DFT results

Calculations on MoV$_2$Ge$_6$(0 0 1) surface (#21) (6.6 Å film) with GGA-PBEsol yield a γ$_{surf}$ of 1.7 J/m^2.

Calculations on the (110) surface of Sr4Mg5La (P4/mmm) (8.6 Å film) with PET-MAD-S 1.6 (machine-learned potential) yield a γ$_{surf}$ of 0.6 J/m^2.